amorphous In-Ga-Zn oxide (In:Ga:Zn = 2:1:3), O atom (neighbours Ga at 1.89 Å (which has 4 O), Zn at 2.07 Å (5 O), Zn at 2.09 Å (4 O), In at 2.20 Å (6 O)), defect-free, quenched sample 5, 1 eV broadening, energy scale calibrated to ZnO's measured peak by r2SCAN with a full core hole (remark: not checked against measurements; a learned potential made the glass) → O K-edge XANES peak height (absolute cross section, peak 1 of 2) 1.16 Mb, O K-edge XAS intensity at the top of peak 2 of 2 (as a cross section) 0.96 Mb
reaction of SiF3-PH2 (a cluster model of phosphorus-doped silicon) with water in aqueous solution that cleaves the Si-P bond, 3 further explicit waters, in pure water, associative path by ωB97M-V/SMD//B3LYP-D4 (remark: this method missed its lab check) → contribution of the gas-phase electronic energy to Δ‡G at T = 25 °C 41.6 kJ mol⁻¹, implicit solvation contribution to the free energy barrier at 25 °C -35.3 kJ mol⁻¹, zero-point component ΔE_ZPE of the Gibbs activation energy at 25 °C -3.3 kJ mol⁻¹, ΔH_therm contribution to ΔG‡(25 °C) -2.3 kJ mol⁻¹, entropy term (-TΔS) of the free energy barrier at 25 °C 47.9 kJ mol⁻¹
aqueous cleavage of the Ge-H bond of GeH2(GeH3)-H (a cluster model of germanium) by F⁻ with NH4⁺, 3 further explicit waters, etchant at 1 mol/L, its parts already together, direct path with no adduct by PBE0-D3(BJ)/SMD//B3LYP-D4 (remark: this method missed its lab check; the change with temperature is unreliable; ωB97M-V's barriers for Ge and SiGe are far above those from measured etch rates) → log10 of the per-bond transition state theory rate in s⁻¹ at 80 °C with 1 M preformed etchant complex -9.3
thermal ALD of Mo5Si3 on Si-terminated Mo5Si3(110) from Mo((CH3)3CN)2(N(CH3)2)2, then SiHCl3, then H2, doses: 10 Pa for 2 s then 100 Pa for 10 s then 100 Pa for 10 s, with 5 s purges by a mean-field microkinetic model on r2SCAN+rVV10//rev-vdW-DF2 (worse than guessing on published processes) (remark: this model missed its lab check; growth from the precursor alone may be false; the model has no sink for the precursor's carbon, so any that stays limits growth; some by-products' volatility is assumed; saturation is unsure, as dense layers rebuild the surface; no growth of Mo5Si3, with solid Si3N4 favoured; that may be false, as this functional puts deposition too far uphill) → net Mo atom uptake per ALD cycle at 100 °C 0.00 atoms/nm², net Si atom uptake per ALD cycle at 100 °C 0.00 atoms/nm², net Mo atom uptake per ALD cycle at 200 °C 0.00 atoms/nm², net Si atom uptake per ALD cycle at 200 °C 0.00 atoms/nm², net Mo atom uptake per ALD cycle at 300 °C 0.00 atoms/nm², net Si atom uptake per ALD cycle at 300 °C 0.0069 atoms/nm²
Zr-doped layered hexagonal AlN with charge-compensating cation vacancies (Zr on 6.25%, vacancies on 2.08% of cation sites), layers held flat, clamped to the wurtzite phase's (0001) plane at +3% biaxial strain, one quasi-random Al44Zr3N48 cell by LDA (remark: the same calculation in HSE06 missed its lab check) → calculated band-gap energy (counting any defect levels) 2.52 eV
GaP (gallium phosphide), interstitial Pt atom (Pt_i), with the pure elements as reservoirs by rev-vdW-DF2 with HSE06 band edges (remark: a lower state may be missing; not checked against measurements) → formation energy with the Fermi level at midgap 2.11 eV, lowest-formation-energy charge state at midgap 0.00 e
Co substitution for Ni at the (101) TB in MnP-type NiSi, one solute atom per 1.01 nm² by r²SCAN (remark: not checked against measurements) → solute segregation energy to the energetically preferred site from a substitutional site in bulk NiSi (negative if bound) 0.08 eV
the transition state of the gas-phase protolysis Al(CH3)3 + (CH3)2NNH2 → Al(CH3N(CH3)NH)(CH3)2 + CH4, singlet path by ωB97X-D3(BJ) → r_H–C (forming bond) 1.43 Å, H–C Mayer bond order (forming bond) 0.45
PdSi (palladium silicide) (Pnma), free-standing (010) nanofilm (thickness 0.52 nm), 3 atomic layers by PBEsol on rescaled r2SCAN geometries (remark: not checked against measurements) → energy ΔE above the bulk crystalline phase (T = 0 K) 0.540 eV atom⁻¹, effective surface energy γ_eff at 0 K (excess energy per nominal area) 1.53 J/m2
GaN (gallium nitride), interstitial Fe atom (Fe_i), net spin 4 μB at charge +2 and 3 μB at charge +1 by HISS + one-dimensional multiphonon theory with HSE06 coupling (remark: from an extrapolated curve; such values missed their lab check badly, and real capture can be far faster) → direct MPE hole capture cross section at 300 K (initial charge +1) 1.3e-24 cm²
bixbyite In2O3 (Ia-3), C on O's site next to F on O's site, charge +1, C1 symmetry, local vibrational mode: the 2nd highest of 3 by r²SCAN (remark: may lie within the host's longitudinal optical band) → mode kinetic energy fraction on the defect C 0.32, normalized kinetic energy distribution (KED) weight in the mode for a neighboring O atom 1.58 Å away from the defect's C 0.18, fraction of the mode's kinetic energy on a nearby O atom (largest contribution among 3 such atoms) 0.12, normalized kinetic energy distribution (KED) weight of the O atom contributing 2nd most to the mode out of 3 nearby 0.11, fractional contribution of a nearby oxygen atom to the kinetic energy of the mode (3rd highest of 3 such contributions) 0.06, angle of the mode eigenvector to a ⟨100⟩ axis at the defect's carbon atom 19 °
dried amorphous SiO2, with strained, exposed Si and 1.4 free OH per nm², reaction O-H* + InMe3 → O-InMe2* + CH4 (first ligand exchange), 1.45 nm² cell by transition-state theory on HSE06-D3(BJ)//r2SCAN+rVV10 with a CCSD(T) cluster correction (remark: r2SCAN+rVV10 missed its lab check on barriers; may bind too strongly, as part of the slab is held; one patch of a glass that a learned potential made) → log10 of the rate constant (s⁻¹) for reaction from the adsorbed state at 100 °C 4.3, log10 of the rate constant (s⁻¹) for reaction from the adsorbed state at 200 °C 5.9, log10 of the rate constant (s⁻¹) for reaction from the adsorbed state at 300 °C 7.0, log10 of the rate constant (s⁻¹) for reaction from the adsorbed state at 400 °C 7.7
H2O + TiF3(NH2) → NH3 + TiF3(OH) (in water), undissociated molecules at 1 mol/L in pure water, no explicit solvent by ωB97M-V/SMD//B3LYP-D4 (remark: checked against only a few measurements) → free energy of reaction ΔGr (T = 25 °C) -52.6 kJ mol⁻¹, electronic energy change of the reaction -44.9 kJ mol⁻¹
MeSH adsorbed on bare monoclinic ZrO2(-111), coverage 0.75 per nm², intact by r2SCAN+rVV10 (remark: at best metastable, as a reacted form is lower in r2SCAN+rVV10) → closest bonding distance of adsorbate S to surface Zr 2.81 Å, shortest H-bond distance r(H···O), adsorbate S-H donor 1.90 Å, largest Δr(S–H) upon adsorption 0.030 Å, largest Δr(C–H) upon adsorption 0.005 Å, largest Δr(S–C) upon adsorption 0.001 Å
(2×1)-reconstructed Si0.5Ge0.5(100) surface with each dimer atom terminated by one fluorine atom, etch step (*Ge)(*Si)(*SiF)GeF + HF(g) → (*Ge)(*Si)GeF2 + *SiHF (HF breaking the Ge-Si dimer bond), at the Ge that starts bonded to F at 1.75, Si at 2.40, Si at 2.47 and Ge at 2.44 Å, whose 2.47 Å bond breaks, 1.22 nm² cell by r2SCAN+rVV10 (remark: not checked against measurements; one random arrangement of the alloy) → E_ads of the reactant (negative if bound) -0.60 eV, reaction energy ΔEr (product relative to isolated reactants) -0.89 eV
the gas-phase oxidative addition Ru(CO)3 + HF → RuHF(CO)3 by transition-state theory with Eckart tunneling on ωB97M-V//ωB97X-D3(BJ) (remark: this method missed its lab check on rates; overstated, as the saddle lies below the reactants; may be far slower at low pressure) → log10 per-collision reaction probability (HPL, 100 °C) -2.2, log10 per-collision reaction probability (HPL, 200 °C) -2.6, log10 per-collision reaction probability (HPL, 300 °C) -2.9, log10 per-collision reaction probability (HPL, 400 °C) -3.0
amorphous In-Zn mixed oxide with a molar In-to-Zn ratio of 1:3, O atom (of a hydroxyl; neighbours Zn at 1.94 Å (which has 4 O), In at 2.06 Å (6 O); H at 0.999 Å; 1.0 Å from the defect) at interstitial H (charge +1; as a hydroxyl; nearest metals Zn at 2.3 Å, Zn at 2.5 Å, In at 2.6 Å, In at 2.9 Å and Zn at 2.9 Å), 1 eV broadening, energy scale calibrated to ZnO's measured peak by r2SCAN with a full core hole (remark: such values missed their lab check; a learned potential made the glass; includes a lasting rearrangement of the glass) → leading-edge position of the O K-edge XAS at σ_abs = 0.25 Mb 533.15 eV, centroid energy of the O K-edge absorption spectrum between 528 and 548 eV 539.62 eV, energy position E_max of the only O K-edge XAS maximum 538.9 eV
a free-standing (101) film of 6 cation layers cut from tetragonal (P42/nmc) ZrO2, indexed on a 3.6 × 3.6 × 5.2 Å cell, with 2 H2O taken up on each face, doped with 2 Y for Zr and 1 O vacancy per 45 Å² cell, dopants in the second cation layer by r2SCAN on r2SCAN+rVV10 geometries (remark: not checked against measurements; includes a lasting rearrangement of the host; sensitive to the arrangement of H) → change in the vacuum level difference across the slab relative to the undoped slab (surface closer to the dopants minus surface farther away) -0.76 eV
rhombohedral LaAlO3, Zr-for-La substitution (Zr_La) by DD-RSH-CAM (remark: this method missed its lab check on levels) → zero-phonon energy for hole capture at a centre of charge 0 5.06 eV, lattice reorganization energy λ (h⁺ capture, initial q = 0) 1.22 eV, avg. phonon energy (h⁺ capture at q = 0) 63 meV, classical hole capture barrier from the configuration coordinate diagram (initial charge 0) 3.03 eV, PL peak position for radiative hole capture by the 0 charge state 3.85 eV, emission linewidth at 300 K for hole capture by the 0 charge state 0.71 eV
slab model of the orthorhombic Pca21 Hf0.5Zr0.5O2 (001) surface (free-standing, 6 cation layers), polar axis c, Hf and Zr in alternate planes, 1×2 cell, with 2 × (OH⁻ added on the positive face and H⁺ added on the negative face), doped with 1 Zn for Hf and 1 O vacancy per 53 Å² cell, dopants in the outermost cation layer at the polarization's positive face by r2SCAN+rVV10 (remark: not checked against measurements; the doped film is only metastable) → mean doping-induced bond-vector change in cation layer 1 from the positive polar face 0.42 Å, mean doping-induced bond-vector change in cation layer 2 from the positive polar face 0.14 Å, mean doping-induced bond-vector change in cation layer 3 from the positive polar face 0.06 Å, mean doping-induced bond-vector change in cation layer 4 from the positive polar face 0.02 Å, mean doping-induced bond-vector change in cation layer 5 from the positive polar face 0.01 Å, mean doping-induced bond-vector change in cation layer 6 from the positive polar face 0.00 Å
bare Mo(110) slab, Cl atom (bonded to Si, and to Mo of the surface; one of 2 alike) of intact adsorbed SiCl2, coverage 0.89 per nm² by r2SCAN ΔSCF on r2SCAN+rVV10 geometries (remark: its lab check passed, but had no case like this; at best metastable, as a reacted form is lower) → Cl 2p3/2 core-level binding energy relative to EF (calibrated against one experimental peak) 198.92 eV
titanium diffusing along a symmetric Σ3 (111)[1-10] tilt boundary in FCC rhodium by RPBE (remark: the same calculation in r2SCAN missed its lab check) → activation enthalpy of diffusion in the [1-10] direction, including any defect formation enthalpy 3.07 eV, activation enthalpy of diffusion in the [11-2] direction, including any defect formation enthalpy 3.07 eV, minimum activation energy over directions, referenced to bulk diffusion -0.39 eV, activation enthalpy of s·δ·Dgb relative to volume diffusion, lowest-energy direction -0.48 eV
clean Ge(111)-2×2 with adatoms, neutral Se atom on Ge's site, 1.66 nm² cell by rev-vdW-DF2//r2SCAN+rVV10 (remark: r2SCAN+rVV10 missed its lab check; includes a rearrangement of the surface) → E_seg, 6th atomic layer → surface-layer site below an adatom, negative if favorable -1.53 eV
amorphous Ga2O3, Ga atom (neighbours O at 1.90, 2.01, 2.01, 2.05 and 2.18 Å; H at 1.73 Å; nearest metal Ga at 2.96 Å; 1.73 Å from the defect) at an O vacancy with one H 3.4 Å away (charge 0; as H on metal; the missing O was bonded to 3 Ga; the metals nearest to the vacant site are Ga at 2.2 Å, Ga at 2.4 Å, Ga at 2.6 Å, Ga at 3.1 Å and Ga at 3.3 Å) by r²SCAN (remark: not checked against measurements; a learned potential made the glass; this method's Ga and In couplings were 30 to 70% too small in two measured radicals; the isotropic part lacks core polarization; this form is never the stable one in HSE06) → isotropic ⁶⁹Ga hyperfine interaction A_iso 45.5 MHz, ⁶⁹Ga hyperfine tensor eigenvalue closest to zero 43.1 MHz, intermediate-magnitude principal component of the gallium-69 hyperfine interaction 43.4 MHz, largest-magnitude ⁶⁹Ga A-tensor principal component 49.9 MHz